DFT results

Zn$_{22.7}$Mg$_{14.2}$In$_{5.7}$Ga$_{4.7}$O$_{52.6}$ glass
functional: r2SCAN with HSE06's shift
remark: a learned potential made the glass
RI at 633 nm: 1.946

SiN:H glass (77 at.% Si, 11 at.% N and 12 at.% H, mass density 2.251 g cm⁻³)
functional: r2SCAN with HSE06's shift
remark: a learned potential made the glass; this method failed a lab check: refractive index
RI at 633 nm: 3.358

Zn$_{32}$Al$_{8.8}$In$_{5.6}$O$_{53.6}$ glass
functional: r2SCAN with HSE06's shift
remark: a learned potential made the glass
RI at 633 nm: 1.956

Si$_{26.4}$La$_{13}$O$_{36.9}$N$_{23.6}$ glass
functional: r2SCAN with HSE06's shift
remark: a learned potential made the glass
RI at 633 nm: 1.928

In$_{27.3}$Ge$_{10.6}$O$_{62.1}$ glass
functional: r2SCAN with HSE06's shift
remark: a learned potential made the glass
RI at 633 nm: 2.022

silicon-nitrogen-oxygen glass (47 at.% Si, 43 at.% N and 10 at.% O, mass density 2.589 g cm⁻³)
functional: r2SCAN with HSE06's shift
remark: a learned potential made the glass; this method failed a lab check: refractive index
RI at 633 nm: 2.159

amorphous Si52H26N22 at 2.516 g/cm³
functional: r2SCAN with HSE06's shift
remark: a learned potential made the glass; this method failed a lab check: refractive index
RI at 633 nm: 2.977

amorphous Sn37In33Zr30 oxide
functional: r2SCAN with HSE06's shift
remark: a learned potential made the glass
RI at 633 nm: 2.101